DFT results

1. tetragonal CsVO2 (cesium vanadium oxide) [No. 122], start: HSE06: DFT (HSE06) Eg (HSE06 starting point for G₀W₀) 2.69 eV
2. tetragonal MnB2O4 [No. 82], start: HSE06: DFT (HSE06) Eg (HSE06 starting point for G₀W₀) 5.86 eV
3. monoclinic MgCoFe4O8 (magnesium cobalt iron oxide) [No. 12]: DFT (HSE06) Eg (HSE06 starting point for G₀W₀) 2.29 eV
4. cubic perovskite strontium manganite: DFT (HSE06) Eg (HSE06 starting point for G₀W₀) 1.86 eV